Formula  Space group  Case  Functional  Remark  Formation enthalpy [eV atom⁻¹]  expt.
strontium platinum gallium germanide (Sr₃PtGa₃Ge₂)  P-62m  -  DFT (PBEsol)  -  -0.61  -
Li₃VO₄ (trilithium vanadate)  P2/c  -  DFT (PBEsol)  -  -2.37  -
Rb2LiRhBr6  P-3m1  -  DFT (PBEsol)  -  -1.35  -
Ca₂NH (dicalcium nitride hydride)  R-3m  -  DFT (r2SCAN)  -  -0.95  -
intermetallic Sr₂Pd₄CuGa₃  P-4m2  -  SevenNet-0 (machine-learned potential)  -  -0.63  -
strontium lanthanum zirconium oxide (SrLa₂ZrO₆)  R3  -  hybrid DFT (HSE06)  -  -3.41  -
CdZnPd₂PtNiSc₂  I2₁2₁2₁  -  MACE-MPA-0 (machine-learned potential)  -  -0.69  -
intermetallic Ti₄RhAg  P4/mmm  -  optB88-vdW  doubtful: it includes the strain energy of another functional's geometry  -0.35  -
GaInAgNaTe₄  I-4  -  DFT (r2SCAN)  -  -0.50  -
CoCu5Sn6  R-3  -  DFT-LDA  doubtful: it includes the strain energy of another functional's geometry  0.00  -
Zn2Ge2SbP3  C2  -  DFT (PBEsol)  -  -0.12  -
NbW2Mo4  Fmmm  -  PET-OMat-S (machine-learned potential)  -  -0.03  -
intermetallic LaNb₂Al₄  I4/mmm  -  r2SCAN+SOC  -  -0.40  -
lanthanum tungsten oxide (La₂W₂O₉)  P-1  -  DFT-LDA  doubtful: it includes the strain energy of another functional's geometry  -3.15  formation enthalpy = -3707 kJ/mol
intermetallic Mn₂Pd₃Au₆  C2/m  -  DFT (r2SCAN)  -  -0.29  -
TiHf₂Se₄Te₂  Cm  -  rev-vdW-DF2  doubtful: it includes the strain energy of another functional's geometry  -1.10  -
Zr4Mo4Si3Ge  Pm  -  DFT (PBEsol)  -  -0.75  -
intermetallic BaInBi₄  F-43m  -  SCAN+rVV10  -  -0.31  -
CaGe2P2  R-3m  sheet, 1 layer  TM  doubtful: it includes the strain energy of another functional's geometry  -0.36  -
CoGaGe  P4/nmm  -  hybrid DFT (HSE06)  doubtful: it includes the strain energy of another functional's geometry  -0.14  -
Mn3CoSe4  P-43m  -  MACE-MPA-0 (machine-learned potential)  not the ground state  -0.35  -
ZrCuGa  F-43m  -  r2SCAN+rVV10  -  -0.45  -
intermetallic Zr₂PdAl₂  P4/mbm  -  DFT-LDA  doubtful: it includes the strain energy of another functional's geometry  -0.63  -
Mg3Y3AgZn2  P-62m  -  DFT-LDA  doubtful: it includes the strain energy of another functional's geometry  -0.27  -
Sc₅As₄Se  Immm  -  r2SCAN+SOC  doubtful: it includes the strain energy of another functional's geometry  -1.71  -
intermetallic Sc₂Ni₃Zn  P6₃/mmc  -  PET-OMat-S (machine-learned potential)  -  -0.50  -
AlZn₂NaSeS₃  Cm  -  hybrid DFT (HSE06)  -  -1.07  -
Sc₆AsS₅  C2/m  -  hybrid DFT (HSE06)  -  -1.97  -
rhombohedral barium bismuth oxide  R-3  -  r2SCAN+rVV10  -  -2.07  -
NaLi₂Ba₃SbBi₂  Amm2  -  WC  -  -0.93  -
In₃NAsSb  Cm  -  hybrid DFT (HSE06)  doubtful: it includes the strain energy of another functional's geometry  0.00  -
In₆NP₃As₂  Cm  -  hybrid DFT (HSE06)  doubtful: it includes the strain energy of another functional's geometry  -0.17  -